Within LDA, Cs$_4$IF$_3$ (Pm$\bar{3}$m) (remark: doubtful: the cell and its end members may not have kept one structure) is found to have an energy of mixing from CsF and CsI in the Fm-3m structure of 307.5 meV/atom. Within LDA, Cs$_4$I$_3$F (Pm$\bar{3}$m) (remark: doubtful: the cell and its end members may not have kept one structure) is found to have an energy of mixing from CsF and CsI in the Fm-3m structure of 161.9 meV/atom.